Calculated properties

Compound  Symmetry  Functional  min. optical phonon freq. at Γ (imag. as negative) [cm^-1]
CuScSi2O6  R32, #155  HSE  -151.1
CoRuAu2  I-4m2, #119  GGA-PBEsol  108.5